Calculated properties

a thermal average over PBEsol's bands (fitted to HSE06's, with spin-orbit coupling) gives FeSi-type RuSi (P2₁3) a conduction-band conductivity mass m*σ based on HSE06 band energies of 2.054 m0.
r2SCAN+U, by a search for non-collinear orders predicts that V₄O₅(PO₄)₂ (P1) has a M_tot (noncollinear) of 4.00 μB per formula unit.
DD-RSH-CAM with spin-orbit coupling gives Zn₃BeTe₄ (I4̄2m) a calculated bandgap energy of 2.9 eV.
r2SCAN meta-GGA gives Cu2BeSiTe4 (I-4) a formation enthalpy of -0.2 eV per atom.
rev-vdW-DF2 gives La₂SBr₂ (R3̄m) a ρ of 5.18 g cm⁻³, a signed distance to the hull of all other phases (positive above) of -20 meV atom⁻¹ and a N(EF) of 0.40 per eV per atom.
r2SCAN meta-GGA gives MgAg₆Cd(100) (Pmm2) a work function φ of 4.2 eV.
r2SCAN+U gives NdVO₃ (P2₁/m) a bulk modulus B0 of 186 GPa.
GLLB-SC gives Hg₃SeS₂ (Cc) a calculated GLLB-SC band gap of 0.00 eV.